{"formula": "CHCHCCH* → C₂H₂* + CHC* over the Si-terminated (011) facet of IrSi (b < a < c)", "xc": "optB88-vdW//rev-vdW-DF2", "remark": "the same calculation in rev-vdW-DF2 missed its lab check", "activation energy (E_a) relative to the adsorbed reactant state [eV]": 2.39}
{"formula": "reaction Mo(C6H6)2* → Mo(cyclo[CCHCHCHCHCH])(C6H6)* + H* on Mo(110) precovered with 4.6 H per nm²", "case": "periodic surface cell of 1.75 square nanometres", "xc": "harmonic transition-state theory on RPBE//rev-vdW-DF2", "remark": "any barrier to entering the layer is left out; may be too fast, as any rise to the separated fragments isn't counted", "log10 of the reactive sticking coefficient at 300 °C, neglecting site blocking by the layer": -8.0}
{"formula": "fluorinated (1̄11) facet of m-HfO₂ (θ_F = 18.3 nm⁻²)", "case": "O atom (bonded to C, and to Hf of the surface) of intact adsorbed HCOOH, 0.76 nm⁻² coverage", "xc": "PBEsol ΔSCF on r²SCAN+rVV10 geometries", "remark": "its lab check passed, but had no case like this; the surface is metastable, as it has a lower form; a bond of the surface opens", "O 1s binding energy (referenced to the vacuum level of the adsorbate-free surface, calibrated to one measured line) [eV]": 539.69, "O 1s binding energy shift relative to the substrate peak [eV]": 1.86}
{"formula": "an O vacancy with added 2 H near the interface of amorphous Al2O3 on amorphous InGaZnO4", "case": "0.6 Å into the amorphous Al2O3 from interface 1", "xc": "HSE06", "remark": "one site in one model; the passivant doesn't stay bonded at the defect", "net magnetic moment (spin only) in charge state +4 [μ_B]": 0.00}
{"formula": "bixbyite In₂O₃", "case": "copper-for-indium substitution, charge 0, spin 1, on the In site with 6 O at a mean 2.18 Å, about S6 symmetry, nucleus: In with 6 O at 2.14 to 2.23 Å, 6.36 Å from the atom with the most spin, mean of 6 alike", "xc": "HSE06", "integrated spin magnetization in the atom's Voronoi volume [electrons]": 0.000}
{"formula": "a-GaZnO (Ga:Zn = 1:1)", "case": "Ga atom (bonded to 5 O; to 4 O without the defect; 3.71 Å from the defect) at an O vacancy (charge +2; the missing O was bonded to 1 Ga and 3 Zn; nearest metals Ga at 2.1 Å, Zn at 2.2 Å, Zn at 2.2 Å, Zn at 2.2 Å and Ga at 3.0 Å)", "xc": "HSE06 on r²SCAN geometries", "remark": "such values missed their lab check; a learned potential made the glass; includes a lasting rearrangement of the glass", "quadrupole interaction constant C_Q of the ⁷¹Ga nucleus [MHz]": -27.5}
{"formula": "gaseous Ta(NEtMe)", "case": "name: (ethylmethylamido)tantalum", "xc": "PBE0-D3(BJ)//ωB97X-D3(BJ)", "remark": "not checked against measurements", "vertical electron affinity [eV]": 0.21, "AEA [eV]": 0.27, "anion VDE [eV]": 0.36}
{"formula": "gas-phase reaction SnH3(NEt2) → SnH2 + HNEt2", "xc": "transition-state theory on r²SCAN-D4//PBE0-D3(BJ)", "remark": "not checked against measurements", "log10(k∞/s⁻¹) at 200 °C": -4.8, "log10(k∞/s⁻¹) at 300 °C": -1.7, "log10(k∞/s⁻¹) at 400 °C": 0.6}
{"formula": "NiAl", "sg": "Pm3̄m", "case": "(111) face, asymmetric Ni/Al-terminated (1×1) slab, 16.5 Å thick, cut across a 0.83 Å interlayer gap and relaxed, top Ni atom of the Ni face", "xc": "r2SCAN", "outward displacement from the ideal bulk position [Å]": -0.25, "in-plane shift Δr_∥ from the bulk lattice site [Å]": 0.00, "q_Bader [e]": -1.32, "shortest Ni-Al interatomic distance [Å]": 2.262}
{"formula": "the Si adatom on Si-terminated CuAl2-type Ta2Si(211)", "case": "ideal cut", "xc": "r2SCAN", "remark": "not checked against measurements; another, rearranged cut of this plane is lower; this ideal face wouldn't be stable in equilibrium", "attempt frequency ν_0 (Vineyard) across [1̄11] [THz]": 33, "imaginary frequency of the transition state across [1̄11] (absolute value) [THz]": 2.6}
{"formula": "β-Si₃N₄ (0001) facet functionalized with NH₂ at 6.0/nm² and NH at 6.0/nm²", "case": "F atom (in F4H2MoN; bonded to Mo; accepting an H bond from N; one of 3 alike) of the adsorbed product of the step N-MoF5* + NH3 → N-MoF4(NH2)* + HF (earlier: MoF6 binds at N-H and loses F as HF), 0.67 nm⁻² coverage", "xc": "r²SCAN on r²SCAN+rVV10 geometries", "remark": "the product may have lower forms", "ground-state q_Bader(F) [e]": -0.67, "F Bader charge (core-hole state, incl. hole charge) [e]": 0.01, "core-hole-induced increase in the adsorbate's Bader electron count (overestimates CT)": 0.23, "CLS_max − CLS_min for F 1s over like atoms (initial state) [eV]": 0.55}
{"formula": "bare W(110) versus amorphous Si3N4 with 4.3 NH2 and 4.3 NH per nm²", "case": "initial uptake of Mo(CO)6 after the inhibitor 1,2,4-triazole (100 Pa; a full layer wherever it stays), precursor at 10 Pa", "xc": "transition-state theory on rev-vdW-DF2//r²SCAN+rVV10 (no better than guessing on published processes)", "remark": "this method missed its lab check on sticking probabilities; first steps on ideal surfaces, not a film's selectivity; one patch of a glass that a learned potential made; the limits are for a further step that takes 1 s or no time; the slab has a lower form; this approach missed its lab check on selectivity; uptake on W(110) may be too high", "lower limit of log10 of the uptake-rate ratio W(110)/Si₃N₄ at 250 °C": 8.9, "lower limit of log10 of the uptake-rate ratio W(110)/Si₃N₄ at 350 °C": 7.9, "maximum log10 ratio of uptake rates, W(110) over Si₃N₄, at 250 °C (upper bound)": 11.3, "maximum log10 ratio of uptake rates, W(110) over Si₃N₄, at 350 °C (upper bound)": 9.3}
{"formula": "α-cristobalite SiO₂(101) with mixed OSiMe3/OH termination (2.4 and 2.4 nm⁻², respectively)", "case": "etch step (*O)Si(CH3)3 + HF(g) → (*O)SiF(CH3)2 + CH4(g) (HF replacing CH3), in-plane supercell area: 1.63 nm2", "xc": "RPBE//r²SCAN+rVV10", "remark": "not checked against measurements", "energy of adsorption before the reaction step (negative if bound) [eV]": 0.01, "reaction energy at infinite separation of both reactants and products [eV]": -1.77, "minimum ΔE_rxn over the sites sampled (separated reactants → separated products) [eV]": -2.22, "final-state energy before desorption, relative to the separated reactants [eV]": -1.64}
{"formula": "amorphous In-Ga-Zn-O (In:Ga:Zn = 3:1:1)", "case": "In atom (bonded to 5 O; 3.10 Å from the defect) at interstitial H (charge -1; as H on metal; nearest metals In at 1.7 Å, In at 2.1 Å, In at 3.1 Å, In at 3.5 Å and Ga at 4.0 Å)", "xc": "HSE06 on r²SCAN geometries", "remark": "such values missed their lab check, which had only other elements; a learned potential made the glass; usually not the lowest form at this charge; includes a lasting rearrangement of the glass", "QCC C_Q for In-115 [MHz]": 283}
{"formula": "Cu₂O(100) surface bearing 5.6 bridging OH groups per nm², representing the native oxide of copper", "case": "MoCl5 adsorbed on a full inhibitor layer of (dimethylamino)trimethylsilane (bound by SiMe3(NMe2) + H* → SiC3H9* + C2H7N; 2.8 per nm²), 1.43 nm² periodic slab model", "xc": "transition-state theory on HSE06-D3(BJ)//r²SCAN+rVV10", "remark": "not checked against measurements; its electronic state is in doubt; the adsorbed precursor is ionized, so this holds only at about one per cell; with estimated vibrations", "Arrhenius activation energy for molecular desorption (400 °C) [eV]": 0.64, "common logarithm of k_des in s⁻¹ for the molecularly adsorbed species leaving intact at 250 °C": 10.1, "common logarithm of k_des in s⁻¹ for the molecularly adsorbed species leaving intact at 400 °C": 11.6, "common logarithm of k_des in s⁻¹ for the molecularly adsorbed species leaving intact at 550 °C": 12.4}
{"formula": "adsorbed CF on Ru(0001) with preadsorbed C at 3.9 atoms/nm²", "case": "periodic surface cell of 1.02 square nanometres", "xc": "rev-vdW-DF2", "remark": "the search may have missed a lower arrangement of the layer", "net charge of the adsorbed species by Bader analysis [e]": -0.41, "work function change upon adsorption, ΔΦ [eV]": 0.04, "ω_max of the adsorbate (harmonic) [cm-1]": 1178}